Al4PAs3 in P-4m2 was studied in DFT-LDA (remark: doubtful: it includes the strain energy of another functional's geometry), where its enthalpy of formation equals -0.52 eV per atom.